Simulation summary

* monoclinic Cu$_2$SiSe$_3$ (space group Cc): DFT-r2SCAN m$_h$* along the heaviest direction 2.66 m₀, vertical energy spacing from the valence band edge to the next band below 0.11 eV, smallest splitting between the lowest and next conduction bands near the conduction band minimum 0.75 eV, smallest separation ΔE$_{min}$ to the next band for near-edge hole states 0.07 eV, mean effective mass m* of the heavier charge carrier 0.63 m₀
* monoclinic NaAgBi$_2$S$_4$ (space group P2/m): DFT-r2SCAN E$_{form}$ -0.59 eV/atom
* Y4PtTe3 (space group Pm-3m): r2SCAN+rVV10 mass density 6.98 g/cm^3, formation energy ΔE$_{cp}$ relative to the most competing phases 186 meV/atom, atomisation energy per atom 5.25 eV/atom, density of states at the Fermi level 0.72 per eV per atom
* cubic PbTiF$_6$ (space group F$\bar{4}$3m): DFT-r2SCAN E$_{form}$ -3.19 eV/atom
* orthorhombic Li$_8$BaAu (space group Pmmm): r2SCAN+rVV10 volume 23.1 Å³/atom
* monoclinic Cd$_5$(BO$_3$)$_3$Cl (space group Cm): DFT-r2SCAN magnetization M 0.00 μB/atom
* rhombohedral AgS (space group R3m): DFT-r2SCAN volume 24.7 Å³/atom
* tetragonal Mg$_5$Ga$_2$Pb (space group I4/mcm): PBEsol, Reuss's bound at 300 K PBEsol Reuss bulk modulus K$_R$ at 300 K 37.6 GPa
* tetragonal K$_2$SnTe$_5$ (space group I4/mcm): r2SCAN+rVV10 magnetization M 0.00 μB/atom
* SbTeI (space group Pnma): r2SCAN+rVV10 calculated E$_g$ (direct) 1.29 eV
* hexagonal NaB$_2$ (space group P6/mmm): DFT-r2SCAN volume 11.4 Å³/atom
* PbTe (space group P63/mmc), temperature: 600, bands: hse06, doping: 20: r2SCAN's bands fitted to HSE06's (with spin-orbit coupling) E$_g$ used (HSE06+SOC, < 0 for band overlap) 0.15 eV
* wolframite-type scandium tantalate: GW (G0W0 from r2SCAN) calculated band gap 6.35 eV
* Ba4Sb2O (space group I4mm): DFT-r2SCAN (remark: without LO-TO splitting) highest phonon wavenumber at q = 0 (without LO–TO splitting) 219 cm⁻¹
* monoclinic CsKI$_2$F$_4$ (space group C2/m): r2SCAN+rVV10 mass density 4.13 g/cm^3, formation energy ΔE$_{cp}$ relative to the most competing phases 29 meV/atom, atomisation energy per atom 3.04 eV/atom
* SnOF2 (space group C2/c): DFT-HSE06 calculated band gap 3.65 eV
* cubic LuRu$_3$C (space group Pm$\bar{3}$m): DFT-r2SCAN solar-weighted absorptance of a planar surface 49 %, plasmonic figure of merit −ε′/ε″ at 450 nm 0.00, reflectance at 450 nm 54 %, reflectance difference between polarizations at 450 nm 0 points
* Zr4P4S (space group I4/m): DFT-r2SCAN E$_{form}$ -1.47 eV/atom
* BiSF (space group P4/nmm): r2SCAN+rVV10 mass density 8.12 g/cm^3, formation energy ΔE$_{cp}$ relative to the most competing phases 14 meV/atom, atomisation energy per atom 3.59 eV/atom
* K2MgZnF6 (space group Fm-3m): r2SCAN+U K$_0$ 81 GPa
* rhombohedral MgPdF$_6$ (space group R$\bar{3}$): DFT-r2SCAN mass density 4.23 g/cm^3, formation energy ΔE$_{cp}$ relative to the most competing phases -69 meV/atom, atomisation energy per atom 3.74 eV/atom [experiment: density = 4.21 g/cm³ (LiSbF6 type, X-ray)]
* tetragonal HfTi$_2$Os$_3$ (space group P4/mmm): DFT-r2SCAN volume 15.4 Å³/atom
* TlThI (space group P4/nmm): r2SCAN+rVV10 magnetization M 0.00 μB/atom
* KH3Cl4 (space group R3m): r2SCAN, static, by perturbation theory powder-averaged static SHG coefficient 0.82 pm/V, static SHG d$_{max}$ (parallel polarizations) 1.22 pm/V